Formula  Symmetry  System  Method  Remark  Result
cubic BN  F-43m  antiphase boundary on (110), laterally shifted from the ideal geometry, 3% out-of-plane compression, constant-stress work term included  r2SCAN  not checked against measurements  fault energy per unit area 6380 mJ/m²
the aqueous cleavage of the Si-N bond of Si(NH2)(OH)2-NH2 (a cluster model of silicon nitride) by acid hydrolysis with H3O⁺  -  3 further explicit waters, etchant at 1 mol/L, associative path  PBE0-D3(BJ)/SMD//B3LYP-D4  this method missed its lab check  reactant-complex free energy at 25 °C, referenced to the free reactants -24.3 kJ/mol; relative Gibbs energy of TS1 (Si-O formation, 25 °C, separated reactants taken as zero) 0.0 kJ/mol; Gibbs energy change from the separated reactants to the first intermediate (adduct) at 25 °C -21.7 kJ/mol; ΔG(IM2) relative to isolated reactants (adduct, T = 25 °C) -7.4 kJ/mol; ΔG(separated reactants → adduct IM3) at 25 °C -73.9 kJ/mol; relative Gibbs energy of TS4 (Si-N bond breaking, 25 °C, separated reactants set to zero) -41.0 kJ/mol
amorphous InGaZnO_x (In/Ga/Zn molar ratio 2/1/1)  -  In atom (bonded to 6 O; 2.87 Å from the defect) at interstitial H (charge +1; as a hydroxyl; nearest metals In at 2.6 Å, Ga at 2.6 Å, In at 2.6 Å, Ga at 2.6 Å and In at 2.9 Å)  r2SCAN  such values missed their lab check, which had only other elements; a learned potential made the glass; includes a lasting rearrangement of the glass  ¹¹⁵In C_Q -156 MHz; EFG tensor asymmetry 0.79
bixbyite In2O3  Ia-3  K on In's site, S6-symmetric In site, charge -2, no free-carrier scattering, 1e20 defects/cm³  HSE06 (partly with r²SCAN force constants) + T-matrix and Boltzmann transport  the same calculation in r2SCAN missed its lab check on dopants that give free carriers  lattice thermal conductivity at 300 K with defect scattering from the mass difference only 12.4 W/(m·K)
(0001) surface of wurtzite CoO bearing 5.7 bridging OH groups per square nanometre, representing cobalt native oxide  -  MoCl5 adsorbed on a full inhibitor layer of butanethiol (bound by BuSH + OH* → C4H9S* + H2O; 5.7 per nm²), cell footprint 1.40 nm²  HSE06-D3(BJ)//r²SCAN+rVV10  not checked against measurements; its electronic state is in doubt  molecular ΔE_ads (negative for binding) -0.32 eV
the gas-phase protolysis AlF3 + HCOOH → Al(HCOO)F2 + HF  -  -  transition-state theory with Eckart tunneling on PW6B95-D3(BJ)//ωB97X-D3(BJ)  the same calculation in ωB97M-V missed its lab check on rates; overstated, as the saddle lies below the reactants; the pair may be trapped as a complex  log₁₀ of the rate coefficient in cm³ molecule⁻¹ s⁻¹ at 100 °C in the high-pressure limit -9.4; log₁₀ of the rate coefficient in cm³ molecule⁻¹ s⁻¹ at 200 °C in the high-pressure limit -9.6; log₁₀ of the rate coefficient in cm³ molecule⁻¹ s⁻¹ at 300 °C in the high-pressure limit -10.1; log₁₀ of the rate coefficient in cm³ molecule⁻¹ s⁻¹ at 400 °C in the high-pressure limit -10.5
V_O+H complex in a-GaZnO with Ga:Zn = 5:1  -  charge -1, H coordinated by Ga at 1.55 Å and Zn at 2.23 Å, nearest-neighbour O of H at 2.40 Å  r2SCAN  a learned potential made the glass; this method's wavenumbers just missed their lab check  highest harmonic vibrational frequency of H 1935 cm-1; Bader charge of H -0.41 e
clean (100) surface of TiN  -  C atom (bonded to H and 2 C, and to Ti of the surface) of intact adsorbed CoCp(CO)2, surface coverage 0.86 nm⁻²  r²SCAN ΔSCF on r²SCAN+rVV10 geometries  not checked against measurements; partly dissociated, with a bond stretched by over 18%  core-level C 1s binding-energy shift (relative to C bonded to H, 2 C and Co in gaseous CoCp(CO)2, after adding the adsorbate-free surface's work function) -4.19 eV; initial-state part of the C 1s shift (relative to C bonded to H, 2 C and Co in gaseous CoCp(CO)2, after adding the adsorbate-free surface's work function) -1.97 eV; final-state (screening) part of the C 1s shift (relative to C bonded to H, 2 C and Co in gaseous CoCp(CO)2, after adding the adsorbate-free surface's work function) -2.22 eV
amorphous InGaZnO4 of low density (4.75 g/cm³)  -  O atom (bonded to 3 In; 3.77 Å from the defect) at interstitial H (charge -1; as a hydroxyl; nearest metals Zn at 2.6 Å, In at 2.8 Å, In at 2.8 Å, Zn at 2.9 Å and Zn at 3.1 Å)  r2SCAN  not checked against measurements; a learned potential made the glass; it may ionize in a larger cell; metals trap two of the electrons, and in HSE06 such forms are almost never as stable as charge +1; without the cell's charged background, about 0.2 eV higher per unit of positive charge; with the core hole its sign may differ  ΔEB(O 1s, initial state) with respect to the pristine-film O average 0.04 eV; initial-state O 1s core-level binding energy shift relative to the same atom in the defect-free structure -0.02 eV
tetragonal BMo2  -  geometry optimized at the r²SCAN level  LAK + Boltzmann transport with a constant relaxation time  the same calculation in r2SCAN missed its lab check on Hall coefficients for a constant mean free path; the lattice has imaginary phonons at 295 K in one or more functionals  low-field Hall coefficient R0 for H ∥ a at T = 295 K -2.75 ×10⁻¹⁰ m³/C; ordinary Hall coefficient R0 in the low-field limit (T = 295 K, H ∥ c, negative for electrons) -1.91 ×10⁻¹⁰ m³/C; directional mean of the ordinary Hall coefficient for ωcτ ≪ 1 at 295 K (RH < 0 for electrons) -2.47 ×10⁻¹⁰ m³/C
trigonal Al3Cu2  P-3m1  jump of one host Cu atom into a neighboring Cu vacancy, jump distance 2.85 Å, fractional displacement (0.33, 0.67, 0.32)  RPBE  not checked against measurements; another atom leaves its site on the way; the jump passes through an intermediate minimum  saddle-point energy relative to the initial state 1.80 eV
amorphous SiO2 surface model (OH coverage = 4.1 nm⁻²)  -  band of the twist of CH2 bonded to two C (one mode per cell) at the reacting site after the step O-H* + Si(nPr)(OMe)3 → O-Si(nPr)(OMe)2* + MeOH, cell covering 1.5 square nanometres  PBEsol  not checked against measurements; one small patch, and a learned potential made the glass; the product may have lower forms; rough, from few k-points  sum of the two in-plane components of the infrared intensity per cell 0.8 km/mol
tetragonal Si2W  I4/mmm  C11b structure, uniaxial compression along [100], all other stress components relaxed  r2SCAN  -  length of the most stretched Si–Si bond at 10% compressive strain 2.638 Å
non-crystalline Ga-Zn oxide of metal composition Ga:Zn = 1:1  -  O atom (bonded to 2 Ga and 2 Zn; 2.66 Å from the defect) at an O vacancy holding one H (charge -1; as H on metal; the missing O was bonded to 2 Ga and 2 Zn; nearest metals Ga at 1.3 Å, Zn at 1.8 Å, Zn at 2.1 Å, Zn at 3.2 Å and Zn at 3.4 Å)  r2SCAN  not checked against measurements; a learned potential made the glass; metals trap two of the electrons, and in HSE06 such forms are almost never as stable as charge +1; without the cell's charged background, about 0.2 eV higher per unit of positive charge; with the core hole its sign may differ  ΔEB(O 1s, initial state) with respect to the pristine-film O average 0.46 eV; initial-state O 1s core-level binding energy shift relative to the same atom in the defect-free structure -0.14 eV
layered hexagonal (held flat) GaN with Gd on 8.33% of the cation sites  -  stress-free, one quasi-random Ga44Gd4N48 cell  r²SCAN+rVV10  not checked against measurements  E − Ewz 422.9 meV per formula unit
InAs (F-43m) with a substitutional carbon concentration of 1.1×10²¹ cm⁻³ (6.25% of the arsenic sublattice)  -  ordered neutral dopants, r2SCAN+rVV10 lattice parameters of the pristine host, spin-orbit coupling neglected  TASK on r²SCAN geometries  not checked against measurements  dopant-induced VB edge shift (host-core reference) 0.058 eV; retained spectral weight at the valence band maximum (VBM) 97 %; fraction of the valence band edge state on carbon 4.2 %; dopant-induced CB edge shift (host-core reference) -0.134 eV; unfolded spectral weight of the conduction band minimum 96 %; C character at the bottom of the conduction band 4.7 %
single Al adatom at an Si-substituted A-type step of Al(111), with every second edge atom replaced by Si  -  -  transition-state theory on PBEsol with r²SCAN+rVV10's prefactor  the same calculation in r2SCAN+rVV10 missed its lab check on barriers; the adatom is metastable, as it's lower once it enters or rearranges the surface; the added element's arrangement is assumed; the prefactor is assumed, and may be tenfold off; only a scale, as the barrier is under 3 kT  push-out rate per path for descending the step at 25 °C 2.1e+12 s⁻¹; push-out rate per path for descending the step at 100 °C 2.3e+12 s⁻¹; push-out rate per path for descending the step at 250 °C 2.5e+12 s⁻¹; push-out rate per path for descending the step at 400 °C 2.7e+12 s⁻¹
amorphous InGaZnO_x (In/Ga/Zn molar ratio 10/1/1)  -  In atom (bonded to 6 O; 3.64 Å from the defect) at interstitial H (charge -1; as a hydroxyl; nearest metals Zn at 2.3 Å, Ga at 2.4 Å, In at 2.6 Å, In at 2.6 Å and In at 2.9 Å)  r2SCAN  not checked against measurements; a learned potential made the glass; it may ionize in a larger cell; metals trap two of the electrons, and in HSE06 such forms are almost never as stable as charge +1; includes a lasting rearrangement of the glass; without the cell's charged background, about 0.2 eV higher per unit of positive charge; with the core hole its sign may differ  ΔEB(In 1s, initial state) with respect to the pristine-film In average 0.00 eV; initial-state In 1s core-level binding energy shift relative to the same atom in the defect-free structure 0.29 eV
Ba-doped monoclinic Hf0.5Zr0.5O2 (P21/c) with Ba on 3.12% of cation sites and charge-compensating vacancies on 1.56% of O sites  -  +1% biaxial strain relative to the polar phase's (001) plane, lowest-energy orientation for this phase, one Zr16Hf15BaO63 SQS cell  r²SCAN+rVV10  -  ECN of O 3.4; average length of bonds to O 2.141 Å
the aqueous cleavage of the Si-Si bond of Si(OH)-Si across the dimer of a nine-atom cage cut from Si(100) and capped with H (a cluster model of silicon) by F⁻  -  3 further explicit waters, etchant at 1 mol/L, associative path  PBE0-D3(BJ)/SMD//B3LYP-D4  this method missed its lab check  Gibbs free energy change from the separated reactants to the product complex at 25 °C -37.8 kJ/mol
tetragonal Ge3IrSr  I4mm  geometry optimized at the r²SCAN level  r²SCAN + Boltzmann transport with a constant relaxation time  this method missed its lab check on Hall coefficients for a constant mean free path; the mean Hall coefficient's sign depends on the scattering that is assumed  low-field Hall coefficient R0 for H ∥ a at T = 295 K 2.07 ×10⁻¹⁰ m³/C; ordinary Hall coefficient R0 in the low-field limit (T = 295 K, H ∥ c, negative for electrons) 4.89 ×10⁻¹⁰ m³/C; directional mean of the ordinary Hall coefficient for ωcτ ≪ 1 at 295 K (RH < 0 for electrons) 3.01 ×10⁻¹⁰ m³/C
gas-phase reaction SiHF3 → SiHF2 + F  -  -  a collision-limit estimate on ωB97M-V//PBE0-D3(BJ)  not checked against measurements  log10 of the upper limit to the high-pressure-limit rate constant (s⁻¹) at 200 °C -57.0; log10 of the upper limit to the high-pressure-limit rate constant (s⁻¹) at 300 °C -43.9; log10 of the upper limit to the high-pressure-limit rate constant (s⁻¹) at 400 °C -34.8
amorphous Al2O3 film surface with an areal OH density of 7.2/nm²  -  reaction O-[C2H6ClSi]* + MoCl5 → O-MoCl4* + [C2H6ClSi]Cl at a full inhibitor layer of dichlorodimethylsilane (bound by SiMe2Cl2 + H* → SiC2H6Cl* + HCl; 3.6 per nm²), less one molecule per cell,, supercell area 1.11 nm², p_gas = 10 Pa  transition-state theory on rev-vdW-DF2//r²SCAN+rVV10  not checked against measurements; an unconfirmed saddle; one patch of a glass that a learned potential made; the separated products may be too high; the slab has a lower form; with estimated vibrations  log10 of the site-normalised net rate (s⁻¹) at 250 °C, parallel reactions not considered -11.1; log10 of the site-normalised net rate (s⁻¹) at 400 °C, parallel reactions not considered -9.2; log10 of the site-normalised net rate (s⁻¹) at 550 °C, parallel reactions not considered -7.9
conversion of aqueous [Ru(C2H4NO2)(H2O)4]²⁺ to [Ru(C2H4NO2)2(H2O)2]⁺ with uptake of one C2H4NO2⁻ and loss of 2 H2O  -  ligand, in any protonation state: glycinate  PBE0-D3(BJ)/SMD//B3LYP-D4 with 12 explicit outer waters  the same calculation in ωB97M-V/SMD missed its lab check; the method's mean absolute error on like measurements is 2.2 log units  log10 of the association constant at 25 °C 16.2
monoclinic O2Zr  P21/c  interstitial Na (Na_i) diffusion, path: the lowest for long-range travel within one plane, charge +1  r2SCAN  a rival form or path lies close; not checked against measurements  diffusion barrier at -1.5% volume change under isotropic (hydrostatic) strain 2.544 eV; diffusion barrier at +1.5% volume change under isotropic (hydrostatic) strain 2.369 eV; migration barrier Em (ε_biaxial = -2%, (001) plane) 2.769 eV; migration barrier Em (ε_biaxial = +2%, (001) plane) 2.144 eV; migration energy at -1% strain under uniaxial stress along [100] 2.484 eV; migration energy at +1% strain under uniaxial stress along [100] 2.441 eV
tetragonal Mg2Rh  I4/mmm  -  TASK  not checked against measurements  (ρ₀λ)_a, constant mean free path 14.5 ×10⁻¹⁶ Ω m²; ρλ along the c axis at constant λ 10.7 ×10⁻¹⁶ Ω m²; direction-averaged ρ₀λ product (constant mean free path approximation) 12.9 ×10⁻¹⁶ Ω m²
amorphous-like RuO2 layer on Ru(0001) with 3.8 surface OH per nm² (modelling Ru's native oxide)  -  reaction [C6H6N]* + HfCl4 → Cl* + [C6H6N]HfCl3 at a full inhibitor layer of aniline (bound by aniline + OH* → C6H6N* + H2O; 3.8 per nm²), supercell area 1.57 nm², p_gas = 10 Pa  transition-state theory on rev-vdW-DF2//r²SCAN+rVV10  not checked against measurements; from a constrained structure, not a true saddle; its electronic state is in doubt; one patch of a glass that a learned potential made; the products lie above the transition state; with estimated vibrations  log10 of the site-normalised net rate (s⁻¹) at 150 °C, parallel reactions not considered -10.2; log10 of the site-normalised net rate (s⁻¹) at 250 °C, parallel reactions not considered -8.6; log10 of the site-normalised net rate (s⁻¹) at 350 °C, parallel reactions not considered -7.5
gaseous In(vinyl)3  -  name: trivinylindium  ωB97M-V without VV10//ωB97X-D3(BJ)  -  total dipole moment 0.00 D
orthorhombic PRuTa  Pnma  relaxed using the r2SCAN functional, b the shortest axis and c the longest  r²SCAN+SOC + Boltzmann transport with a constant relaxation time  the same calculation in r2SCAN missed its lab check on Hall coefficients for a constant mean free path; a component's sign depends on the scattering that is assumed; so anisotropic that a polycrystal's value can lie far from the mean  low-field Hall coefficient R0 for H ∥ a at T = 295 K 1.43 ×10⁻¹⁰ m³/C; normal Hall coefficient at 295 K (low field along b, negative for n-type conduction) -9.93 ×10⁻¹⁰ m³/C; ordinary Hall coefficient R0 in the low-field limit (T = 295 K, H ∥ c, negative for electrons) -16.8 ×10⁻¹⁰ m³/C; directional mean of the ordinary Hall coefficient for ωcτ ≪ 1 at 295 K (RH < 0 for electrons) -8.42 ×10⁻¹⁰ m³/C
reaction Al(CH3CH(CH2)CH3)3Cl* + CoCl* → Al(CH3CH(CH2)CH3)2Cl* + Co(CH3CH(CH2)CH3)Cl* on Al/Co-terminated CoAl(110)  -  -  harmonic transition-state theory on optB88-vdW//rev-vdW-DF2  the same calculation in rev-vdW-DF2 missed its lab check on barriers; the program warned about an electronic state; further bonds break past the saddle  common logarithm of the rate constant of the forward reaction in s⁻¹ per site, at 200 °C and unit coverages 2.0; common logarithm of the rate constant of the forward reaction in s⁻¹ per site, at 300 °C and unit coverages 3.8; common logarithm of the rate constant of the forward reaction in s⁻¹ per site, at 400 °C and unit coverages 5.1; base-10 logarithm of the per-site reverse rate constant in s⁻¹ at 300 °C and unit coverages 0.5
GeS2 with an amorphous structure  -  reaction S-S + HF → S-F + H-S of one molecule with one S-S bond, at one 2.05 Å bond picked for a low transition state and as typical, with the attacked S bonded to 1 S and 1 Ge, and the leaving S to 1 S and 1 Ge at an angle of 100° to the bond, in the product  r²SCAN+rVV10  a learned potential made the glass  distance of the leaving S from the S under attack 3.14 Å; S–F_mol distance at the attacked S 1.68 Å; F(molecule)–H(transferred) distance 4.23 Å; distance d(S–H) between the leaving and transferred atoms 1.35 Å
gas-phase reaction GaMe2(OiPr) + HF → GaMe2F + iPrOH  -  -  ωB97M-V//PBE0-D3(BJ)  not checked against measurements  ΔH_rxn at 298 K -37.8 kJ/mol; reaction Gibbs energy, ΔrG, at T = 298 K and p = 1 bar -47 kJ/mol; reaction Gibbs energy, ΔrG, at T = 500 K and p = 1 bar -55 kJ/mol; reaction Gibbs energy, ΔrG, at T = 700 K and p = 1 bar -63 kJ/mol